Computed values

Compound  Symmetry  Theory  Remark  Mixing energy relative to V3Pt and Ta3Pt in the Pm-3n structure [meV per atom]
TaV2Pt  Ama2  AM05  doubtful: it includes the strain energy of another functional's geometry  26.76